First-principles data

At the PBE level, HfW3Mo2N6 in C2/m (ε_biax = -1.2% in the (001) plane) shows a longest distance from Mo to its first shell of neighbours of 2.264 Å and a strain normal to the (001) plane of 0.656 %.
According to rVV10, WMoO6 in P21/m (+2% biaxial strain in the (001) plane) has a longest distance from Mo to its first shell of neighbours of 2.210 Å and a strain normal to the (001) plane of -2.821 %.
At the PBE level, FeMoAs2 in Pmn21 shows a longest distance from Mo to its first shell of neighbours of 2.622 Å.
According to PBE, WMo2Ni2 in C2/m (uniaxial strain ε = +2% along [100]) has a longest distance from Mo to its first shell of neighbours of 3.029 Å and a mean transverse strain of -0.615 %.
According to PBE, VMo4 in Fmmm (uniaxial strain ε = -3% along [100]) has a longest distance from Mo to its first shell of neighbours of 3.183 Å and a mean transverse strain of 0.801 %.
According to PBEsol, W4Mo3 in Fmmm (ε_biax = +0.5% in the (001) plane) has a longest distance from Mo to its first shell of neighbours of 2.742 Å and a strain normal to the (001) plane of -0.419 %.